First-principles data

formula & space group & case & method & workfunction [eV] \\
\hline
Ni3Ga2Al & P-3m1 & (01-12) surface, no spin & r2SCAN meta-GGA & 4.85 \\
orthorhombic TaScGe(001) surface & Pnma & - & r2SCAN meta-GGA & 3.65 \\